Computed values

| compound | symmetry | case | method | remark | result |
|---|---|---|---|---|---|
| Nb₆SiC₂N₃ | Amm2 | - | DFT-r2SCAN | - | density of states within about 0.4 eV of the Fermi level 0.487 states/eV per atom |
| Ca3BeF8 | Cmmm | - | AM05 | doubtful | lowest optical phonon at the zone centre (negative if imaginary) -417.7 cm⁻¹ |
| Hg5SSe2Te2 | R3m | - | DFT-PBEsol | - | lowest optical phonon at the zone centre (negative if imaginary) 16.49 cm⁻¹ |
| CdBiO₂Cl | - | nanosheet | WC | - | hole mass (harmonic mean over directions) 3.040 m_e |
| zinc-blende GaAs | F-43m | +1.5% shear strain between [110] and [001] | DFT-PBEsol | - | lowest optical phonon at the zone centre (negative if imaginary) 261.1 cm⁻¹ |
| GeSiO₄ | P2₁/c | - | MACE-MPA-0 (machine-learned potential) | - | volume 8.9 Å³ per atom |
| YGaO₃ | P3m1 | - | DFT-PBE | - | elastic Debye temperature 398.7 K |
| BaSnGe₂O₇ | Imma | - | SevenNet-l3i5+D3(BJ) (machine-learned potential) | - | formation energy -1.84 eV per atom |